First-principles data

compound & symmetry & system & method & remark & result \\
\hline
Cr$_{3}$N$_{2}$ (chromium nitride) & R-3c, No. 167 & - & PBEsol+DMFT & - & highest long-lived on-site d-electron moment in the paramagnetic (PM) phase 0.447 Bohr magnetons; largest instantaneous d-shell magnetic moment 2.020 Bohr magnetons; quasiparticle mass enhancement 1/Z 1.493 \\
Cd12Hg4PS15 & Imm2 & - & r2SCAN & - & a 8.263 Å; unit cell dimension b 8.290 Å; c 23.86 Å \\
(110)-oriented intermetallic MnFe$_{2}$CoPt$_{2}$ surface & P4mm, No. 99 & 3.7 Å thick film & LDA & - & DOS within ~0.2 eV of E$_{F}$ 1.228 states/eV per atom; spin polarization P close to the Fermi level -42.14 %; maximum local spin moment 3.638 Bohr magnetons \\
C$_{2}$Hf$_{2}$NZr & P3m1, No. 156 & - & r2SCAN+SOC & - & DOS within ~0.2 eV of E$_{F}$ 0.156 states/eV per atom \\
ScTa4Fe5 & P4/mmm & (110) surface, 8.6 Å film & HSE06 & doubtful & WF 4.36 eV \\
(010)-oriented rubidium hydrosulfide surface & P2$_{1}$/m, No. 11 & 15.1 Å thick film & HSE06 & - & calculated energy band gap 3.93 eV \\
SrSn$_{2}$Te$_{3}$ (strontium tin telluride) & Immm, No. 71 & - & r2SCAN & - & effective mass of electrons 0.13 m_e \\
Pd$_{8}$Ge (palladium germanide) & I4/mmm, No. 139 & - & r2SCAN & - & DOS within ~0.4 eV of E$_{F}$ 1.011 states/eV per atom \\
beta-dichromium nitride & P-31m, No. 162 & B dopant on a N site (site 1 of 2), x_B = 16.7% & LDA (VWN) & - & DOS within ~0.4 eV of E$_{F}$ 1.087 states/eV per atom \\
La4CoCl5 & C2/m & - & BLYP & doubtful: it includes the strain energy of another functional's geometry & formation enthalpy -1.79 eV atom⁻¹ \\
AlBa$_{2}$PSi & P-1, No. 2 & neutral P-on-Al antisite defect, 30-site supercell, all Δμ = 0 relative to the elemental phases & PBEsol & - & ΔE$_{f}$ -0.14 eV \\
TiIrAl3 & Pm-3m & neutral B interstitial, 30-atom cell & PBEsol+DMFT & - & highest long-lived on-site d-electron moment in the paramagnetic (PM) phase 0.611 Bohr magnetons; largest instantaneous d-shell magnetic moment 1.754 Bohr magnetons \\
intermetallic Zr$_{4}$CoAg$_{3}$ & P4/mmm, No. 123 & - & PBEsol & - & average volume per atom 18.2 Å^3/atom \\
(100)-oriented intermetallic BaMgAu$_{2}$Ga surface & I-4m2, No. 119 & 4.4 Å thick film & BEEF-vdW & doubtful & DOS within ~0.2 eV of E$_{F}$ 0.532 states/eV per atom \\
(001)-oriented intermetallic FeRh$_{2}$Al$_{8}$ surface & Immm, No. 71 & 5.3 Å thick film & MACE-MPA-0 (machine-learned potential) & not the ground state & E$_{surf}$ 1.51 J/m² \\
Y₄SiPTe₂ & P2/m & V_Y⁰ defect (next to 2 P, 1 Si and 3 Te), relative to the pure elements, supercell of 32 atoms & HSE06 & doubtful: it includes the strain energy of another functional's geometry & ΔE$_{f}$ 3.61 eV \\
SrYF$_{5}$ (strontium yttrium fluoride) & C2/c, No. 15 & Cl dopant on a F site (2-fold site), 1 in every 20 substituted & SevenNet-l3i5 (machine-learned potential) & - & energy of substitution 2.82 eV \\
K$_{3}$ReH$_{6}$ (potassium rhenium hydride) & Fm-3m, No. 225 & (110) surface plane, 6.0 Å thick film & PBEsol & - & height difference between the highest and lowest nuclei in the film 4.618 Å; minimum interatomic distance 1.715 Å \\
In$_{2}$GaAlSb$_{4}$ (indium gallium aluminum antimonide) & Pm, No. 6 & neutral Sb vacancy (site 7 of 8), 32-site supercell, all Δμ = 0 relative to the elemental phases & r2SCAN+SOC & doubtful: it includes the strain energy of another functional's geometry & ΔE$_{f}$ 2.39 eV \\
KSnH & P21/m & - & r2SCAN & - & directionally averaged hole effective mass (harmonic mean) 0.495 m_e \\
Cr8N & P42/mnm & neutral N vacancy, 36-atom cell & r2SCAN & doubtful & spin polarization P close to the Fermi level -18.03 %; net spin magnetisation per cell 1.709 Bohr magnetons; maximum local spin moment 2.219 Bohr magnetons \\
As$_{2}$BiSbSr$_{4}$Zn$_{2}$ & Cm, No. 8 & - & r2SCAN0 & - & calculated energy band gap 1.52 eV \\
intermetallic CaAg$_{2}$Ga$_{2}$ & P4/nmm, No. 129 & neutral interstitial N atom, supercell size: 30 atoms & SOGGA & - & DOS within ~0.4 eV of E$_{F}$ 0.398 states/eV per atom \\
Ca2BiF & P21/c & (110) surface, 10.6 Å film & BEEF-vdW & - & ionization potential (IP) 4.12 eV \\
NiSbS & P213 & (001) surface, 11.7 Å film & r2SCAN & - & DOS within ~0.2 eV of E$_{F}$ 0.428 states/eV per atom \\
V4Co3Ru & Im-3m & - & r2SCAN+rVV10 & - & total magnetic moment per atom 0.83 Bohr magnetons per atom \\
perovskite O$_{3}$ScV & - & neutral O vacancy (site 2 of 2), supercell size: 40 atoms & LC-ωPBE & - & calculated largest energy gap near the Fermi level 6.353 eV; calculated energy separation between the highest filled and lowest empty states 6.353 eV; net spin magnetisation per cell 16 Bohr magnetons; maximum local spin moment 1.626 Bohr magnetons \\
(10-10)-oriented dinickel silicide surface & P-62m, No. 189 & 22.1 Å thick film & PBEsol & - & DOS within ~0.2 eV of E$_{F}$ 0.456 states/eV per atom \\
(001)-oriented intermetallic Mg$_{8}$Rh$_{2}$Au surface & C2/m, No. 12 & 12.4 Å thick film & LDA & doubtful: it includes the strain energy of another functional's geometry & E$_{surf}$ 1.36 J/m² \\
(010)-oriented intermetallic NiSn$_{2}$ surface & Pnma, No. 62 & 8.0 Å thick film & TM & - & DOS within ~0.2 eV of E$_{F}$ 0.568 states/eV per atom \\
As$_{2}$BK$_{3}$ & C2/c, No. 15 & P dopant on an As site, 1 in every 8 substituted & r2SCAN & - & energy of substitution -0.12 eV \\
intermetallic Mg$_{2}$Ni$_{3}$In$_{3}$ & P6$_{3}$/mcm, No. 193 & Cd dopant on an In site, 1 in every 12 substituted & r2SCAN & - & DOS within ~0.4 eV of E$_{F}$ 0.396 states/eV per atom \\